Calculated properties

At the HSE level, the (001) facet of potassium tetrafluoronickelate(II) (K₂NiF₄) (space group I4/mmm, No. 139) (t_film = 13.0 Å) (remark: not the ground state) shows an ionisation energy of 5.95 eV.
At the GAM level, the (100) surface of Sr2ZnPAs (space group Cmc21) (6.3 Å film) shows an ionisation energy of 3.45 eV.
At the rev-vdW-DF2 level, the (001) surface of rock-salt AgF (space group Fm-3m) (9.8 Å film) shows an ionisation energy of 6.45 eV.
According to HISS, the (010) facet of σ-nickel pyrophosphate (t_film = 14.7 Å) (remark: not the ground state) has an ionisation energy of 9.02 eV.
According to GAM, the (11-20) facet of ordered Cd₀.₅Zn₀.₅S₀.₇₅Te₀.₂₅ (space group R3m, No. 160) (t_film = 4.0 Å) has an ionisation energy of 5.92 eV.
At the vdW-DF-C09 level, the (100) surface of MgPb4Se5 (space group C2/m) (12.2 Å film) shows an ionisation energy of 4.40 eV.
At the WC level, a tin dopant on a gallium site in a sheet of GaAlSe₃ (1-in-6 replacement) shows an ionisation energy of 5.56 eV.
According to optB86b-vdW, the (11-20) facet of InBiSe₂ (space group R3m, No. 160) (t_film = 4.2 Å) has an ionisation energy of 4.95 eV.